DFT results

With PET-OMat-S (machine-learned potential), we obtain for Hf3Zn2In [#123] (uniaxial strain ε = -0.5% along [001]) (remark: without LO-TO splitting) a highest Γ-point phonon frequency of 178 cm^-1.
Calculations on MnAu2 [#139] with GGA-PBEsol (remark: doubtful: it relaxed to a cell whose proportions differ from the given one's by over 8%) yield a magnetization M of 1.31 μB per atom. As measured, it has a saturation moment per atom of 1.16 μB (in a saturating field, field-induced ferromagnetic state, above 20 kOe).
Calculations on Pb3Hg2ZnS6 [#156] with r²SCAN yield a directional harmonic mean hole mass ⟨1/mh*⟩⁻¹ of 0.335 m0.
With SevenNet-l3i5 (machine-learned potential), we obtain for ScAgCuGa [#216] (remark: without LO-TO splitting) a highest Γ-point phonon frequency of 206 cm^-1.
Calculations on Sn3GeS8 [#1] with GGA-PBEsol yield a total (electronic + ionic) dielectric constant of 12.5.
With HSE, we obtain for TaV2CN2 [Cm] a calculated energy gap of 0.00 eV.
With r²SCAN, we obtain for V2CSn MAX phase [P63/mmc] an electrical resistivity at 300 K of 25.3 μΩ·cm.
Calculations on Pt3Rh [#194] with AM05 (remark: doubtful: it includes the strain energy of another functional's geometry) yield an E_form of 0.07 eV/atom.
Calculations on KZrNO5 [#15] with GGA-PBEsol yield a cell volume per atom of 12.3 Å³/atom.
Calculations on AgAuICl [Cm] with SevenNet-0 (machine-learned potential) yield a K0 of 6 GPa.
With GGA-PBEsol, we obtain for CaCdSn [#186] a lowest optical-branch frequency at the BZ center (negative for an imaginary mode) of 71.33 cm^-1.
Calculations on Hg3PbSe4 [#215] with r2SCAN+rVV10+SOC yield an E_form of -0.23 eV/atom.